r2SCAN meta-GGA gives the (100) surface of Ti6RhCu (I4/mmm) (6.4 Å film) a γ_surf of 2.01 J/m^2.
HSE06 hybrid DFT predicts that the (10-10) surface plane of Pd6Sb2P (P-62m) (12.0 Å slab) has a work function of 4.65 eV.
GGA-PBEsol predicts that the (11-20) surface of RbLiPbCl6 (P312) (6.6 Å film) has a valence band maximum below the vacuum level of 7.57 eV.
HSE06 hybrid DFT predicts that rock-salt MgSe (Fm-3m) has a volume per atom of 20.3 Å³ per atom.